r2SCAN+rVV10 predicts that a bilayer of α-In2Se3-type In2S3 (fourfold side up) on α-In2Se3-type In2S3 (fourfold side down) sliding from AbBcA BaCcB to AbBcA CbAaC stacking (under a vertical pressure of 1 GPa, sites lettered from the bottom, anions in capitals) (remark: this method missed its lab check; a layer's own planes slip at some shifts, so it may keep its form only by symmetry) has a shear DW width (FK model) of 2.90 nm.